wurtzite gallium mononitride in No. 186, Sb at the Ga position (SbGa), defect charge +1, spin magnetic moment 1 μB by PBEsol → distance from Sb to N (the 3 nearest N) 2.08 Å, stretching force constant between Sb and N (the 3 nearest N) 11.0 eV/Å², distance from Sb to N (the 4th nearest N) 2.12 Å, stretching force constant between Sb and N (the 4th nearest N) 7.9 eV/Å²